Simulation summary

Task: estimate the DFT-r2SCAN result for tetragonal Zr2Pd2In (P4_2/mnm, No. 136).
Answer: mean Bader effective charge QB of Zr 1.61 e, mean Bader effective charge QB of Pd -1.46 e and mean Bader effective charge QB of In -0.30 e

Q: What does r2SCAN+rVV10 give for orthorhombic BeIBr (Ima2, No. 46)?
A: The energy above hull (E_hull) is 17 meV/atom, the cohesive energy of the solid is 3.15 eV per atom, the ρ is 3.86 g/cm3 and the formation energy with SOC is -0.864 eV per atom.

Task: estimate the DFT-r2SCAN result for K2CrMoN4 (P1).
Answer: electron density-of-states effective mass 1.3 m₀, effective density of states in the conduction band at 300 K 3.7e+19 cm^-3, gap to the next-higher conduction band in the same spin channel 0.05 eV, hole effective mass mh* 1.2 m₀, hole DOS effective mass 2.3 m₀ and NV (300 K) 9e+19 cm^-3

Q: What does DFT-r2SCAN give for tetragonal Zr2PdPtCu2In2 (P-4m2, No. 115)?
A: The dip position in the reflection spectrum is 430 nm and the reflectance at the local minimum of the reflection spectrum is 40 %.

Q: What does DFT-r2SCAN give for orthorhombic Y4Ni3Ir (Pmm2, No. 25)?
A: The theoretical band gap including spin-orbit coupling is 0.00 eV.

Q: What does r2SCAN + SOC give for monoclinic K2GeTe4 (P2_1/c, No. 14)?
A: The VB spin splitting is 0.00 meV, the k-linear spin-splitting coefficient of the valence band is 0.00 eV Å, the spin splitting ΔCB is 0.00 meV and the k-linear conduction-band spin-splitting coefficient is 0.00 eV Å.

Task: estimate the DFT-r2SCAN result for Y4AuC2S (P-6m2).
Answer: theoretical band gap including spin-orbit coupling 0.00 eV

Q: What does DFT-r2SCAN give for trigonal Ba3ScSn2O9 (P-3m1, No. 164)?
A: The Fermi-level DOS projected onto Ba 5d orbitals (per eV per Ba atom) is 0.033, the Fermi-level DOS projected onto Sc 3d orbitals (per eV per Sc atom) is 0.013, the Fermi-level DOS projected onto Sn 5s orbitals (per eV per Sn atom) is 0.00, the Fermi-level DOS projected onto Sn 5p orbitals (per eV per Sn atom) is 0.010 and the Fermi-level DOS projected onto O 2p orbitals (per eV per O atom) is 0.66.

Task: estimate the r2SCAN+U+rVV10 result for monoclinic Ca2PbCoCl8 (P2/m, No. 10).
Answer: Co–Cl nearest-neighbor distance 2.45 Å, Ca–Cl nearest-neighbor distance 2.73 Å and Pb–Cl nearest-neighbor distance 2.83 Å

Task: estimate the r2SCAN+rVV10 result for rhombohedral K2AgSn3S8 (R3m, No. 160).
Answer: magnetic moment 0.00 Bohr magnetons per atom

Q: What does r2SCAN+rVV10 give for HgGeS3 (P-1)?
A: The number of 5d electrons per mercury atom in filled states is 9.9, the DOS-weighted average of E − E_VBM over occupied Hg 5d states is -6.33 eV, the number of 4s electrons per germanium atom in filled states is 1.2, the DOS-weighted average of E − E_VBM over occupied Ge 4s states is -9.95 eV, the number of 4p electrons per germanium atom in filled states is 2.2 and the number of 3p electrons per sulfur atom in filled states is 4.6.

Task: estimate the DFT-r2SCAN result for monoclinic BaPbO2 (P2_1/c, No. 14).
Answer: electron effective mass at 4° from the c axis 0.30 m₀, conduction-band effective mass along b 0.32 m₀ and electron effective mass at 4° from the normal to the bc plane 3.5 m₀